Computed values

When ZrVAg (space group P4/nmm) (external pressure of 2.5 GPa) is calculated with DFT-PBEsol, the calculated bandgap energy is 0.0 eV.